Crystal	Space group	System	Method	Remark	Result
cubic AlGa₃P₄	No. 215	P antisite on the Ga site (P(Ga)), in the growth limit that most favours this defect	r2SCAN with HSE06 band edges	-	defect formation enthalpy with the Fermi energy at midgap 1.90 eV
corundum Al₂O₃	-	interstitial Ca (Caᵢ) diffusion, charge state +2	RPA+ on HSE06's orbitals	r2SCAN's value in the smaller cell, where this and the later corrections are taken, differs from the larger cell's by 0.29 eV; this method missed its lab check	migration energy for three-dimensional diffusion 3.30 eV
tetragonal O₃SrTi	-	interstitial Li (Liᵢ) diffusion, charge state +1	DFT (r2SCAN)	this method missed its lab check	migration energy for three-dimensional diffusion 0.72 eV
beta-BeO	-	interstitial H (Hᵢ)	r2SCAN with HSE06 band edges	-	(1+/1-) transition level above the valence band 5.55 eV; (1+/1-) transition level below the conduction band 3.59 eV